First-principles data

tetragonal La2Ag2O2TeSe (P4mm) | r2SCAN | powder d_eff 4.91 pm/V | maximum second-order NLO coefficient d for co-polarized fundamental and SH waves 5.58 pm/V | Miller δ 0.021 pm/V
orthorhombic Cd2OS (Cmc2_1), conduction electrons | r2SCAN+SOC (remark: The undoped crystal's own electrons and holes change the coefficient by 10 μV/K or more up to 10¹⁸ per cm³ at 600 K and up to 10¹⁹ at 900 K, and the second set's often at heavier doping and lower temperature too. Those values hang on the gap, and on giving electrons and holes the same relaxation time. r2SCAN usually makes a gap too narrow. HSE06 gives these bands a gap of 1.06 eV) | 300 K Seebeck coefficient when doped to 1e+18 carriers per cubic centimeter -229 uV/K | 300 K Seebeck coefficient when doped to 1e+19 carriers per cubic centimeter -81 uV/K | 300 K Seebeck coefficient when doped to 1e+20 carriers per cubic centimeter -24 uV/K